Calculated properties

Compound & Space group & Theory & Result \\
\hline
RbMgNpBr6 & P-31c & r2SCAN+rVV10 & site moments (Np) 3.76 μB \\
As4 Co1 Rh3 & Pm & r2SCAN meta-GGA & site moments (Co) 1.05 μB \\
Br6 K1 La1 Pu1 & P$\bar{3}$1c & r2SCAN+rVV10 & site moments (La) 0.09 μB; site moments (Pu) 5.44 μB \\
Ce1 Cs3 La2 S6 & C2/m & r2SCAN+rVV10 & site moments (Ce) 1.00 μB \\
Ba1 Ca1 Rh1 Sr2 & P4/mmm & r2SCAN meta-GGA & site moments (Ba) 0.23 μB; site moments (Rh) 0.17 μB \\
Ni1 Rh2 Sn1 & I4/mmm & r2SCAN meta-GGA & site moments (Rh) 0.32 μB; site moments (Ni) 0.97 μB \\
Ca2 Co17 & R$\bar{3}$m & r2SCAN meta-GGA & site moments (Ca) -0.15 μB \\
Ag2TiV2Se6 & C2/m & r2SCAN meta-GGA & site moments (Ti) 0.15 μB; site moments (V) 1.88 μB \\
Mg2FeCo3 & R-3m & r2SCAN meta-GGA & site moments (Mg) -0.13 μB; site moments (Fe) 2.81 μB; site moments (Co) 1.82 μB \\
Al1 Mn2 Mo1 & P4/mmm & r2SCAN meta-GGA & site moments (Mn) 3.34 μB; site moments (Mo) -0.99 μB; site moments (Al) -0.12 μB \\
Cl6 Pb1 Ru1 Tl1 & P$\bar{3}$1c & r2SCAN+rVV10 & site moments (Ru) 0.72 μB \\
CrFeB & Pnma & r2SCAN meta-GGA & site moments (Cr) 0.90 μB; site moments (Fe) 1.98 μB; site moments (B) -0.13 μB \\
Ca3 Eu1 I2 N2 & Pm & r2SCAN meta-GGA & site moments (Eu) 6.67 μB \\
O5 Sc2 V1 & Pna2$_{1}$ & r2SCAN+U & site moments (V) 0.74 μB \\
Cr1 Ga2 V5 & P$\bar{4}$m2 & r2SCAN meta-GGA & site moments (Cr) 2.40 μB \\
Ag1 Cr1 F4 & P2$_{1}$/c & r2SCAN+U & site moments (Cr) 2.39 μB \\
Cu1 Ni1 S4 Sn1 & Imma & r2SCAN meta-GGA & site moments (Cu) -0.08 μB; site moments (Ni) 1.00 μB \\
I1 Ir1 K1 O6 & P312 & r2SCAN meta-GGA & site moments (Ir) 0.44 μB \\
Am1 O6 Os1 Sr2 & P2$_{1}$/c & r2SCAN meta-GGA & site moments (Am) 5.11 μB; site moments (Os) -1.29 μB \\
Ni1 S4 V2 & Fd$\bar{3}$m & r2SCAN meta-GGA & site moments (Ni) -0.95 μB; site moments (V) 1.51 μB; site moments (S) -0.11 μB \\
Ca2 Mg1 O6 Tc1 & P2$_{1}$/c & r2SCAN meta-GGA & site moments (Tc) 0.55 μB \\
TaFeNiIr & Pmmm & r2SCAN meta-GGA & site moments (Ta) -0.34 μB; site moments (Fe) 2.35 μB; site moments (Ni) 0.05 μB; site moments (Ir) 0.12 μB \\
K2NiRh3F12 & R-3m & r2SCAN+U & site moments (Ni) 1.74 μB; site moments (Rh) -0.24 μB \\
F8 Li5 Ni1 & Cmmm & r2SCAN+U & site moments (Ni) 0.91 μB \\
Fe5 Pt6 V1 & Cmmm & r2SCAN meta-GGA & site moments (V) -1.74 μB \\
Ag1 Pd6 Pt1 & P4/mmm & r2SCAN meta-GGA & site moments (Pt) 0.48 μB \\
Gd1 O8 P2 Tl1 & I$\bar{4}$m2 & r2SCAN meta-GGA & site moments (Gd) 6.88 μB \\
Al1 Mn1 Ni1 Ru1 & F$\bar{4}$3m & r2SCAN meta-GGA & site moments (Mn) 3.42 μB; site moments (Ni) 0.62 μB; site moments (Ru) 0.19 μB; site moments (Al) -0.04 μB \\
Np1 O4 U1 & R$\bar{3}$m & r2SCAN+U & site moments (U) 1.69 μB; site moments (Np) 2.72 μB \\
CuMnAsS4 & Imma & r2SCAN meta-GGA & site moments (Cu) -0.14 μB; site moments (Mn) 3.43 μB \\
KAgNpBr6 & P-31c & r2SCAN+U & site moments (Np) 3.00 μB \\
Rb2LiNpCl6 & Fm-3m & r2SCAN+rVV10 & site moments (Np) 3.64 μB \\